[DFT-PBEsol] a single Mo adatom on Ta(110) with Ga in a quarter of its top layer (remark: the same calculation in r2SCAN+rVV10 missed its lab check on metal adatoms; the added element's arrangement is assumed): adsorption energy referenced to the isolated gas-phase atom (negative if bound) = -5.900 eV
[RPBE] isolated Ru adatom on Cu(111) with 25% Pt in the top layer (remark: the same calculation in r2SCAN+rVV10 missed its lab check on metal adatoms; the added element's arrangement is assumed): adsorption energy referenced to the isolated gas-phase atom (negative if bound) = -2.768 eV